Calculated properties

Crystal, Space group, Case, Functional, Remark, Surface energy σ [J m⁻²]
monoclinic Ta4WTiC6 (010), "C2/m, no. 12", 9.4 Å thick layer, r²SCAN+rVV10, doubtful: it includes the strain energy of another functional's geometry, 3.74
trigonal LaAl2Pb2 (10-11), "P-3m1, no. 164", 10.9 Å thick layer, SevenNet-0 (machine-learned potential), -, 0.55
trigonal ordered In0.5Al0.5N (11-20), "P3m1, no. 156", 5.0 Å thick layer, PET-MAD-S 1.6 (machine-learned potential), -, 1.68
MoReS2Te2, Imm2, "(110) surface, 15.3 Å film", r2SCAN, doubtful: it includes the strain energy of another functional's geometry, 0.46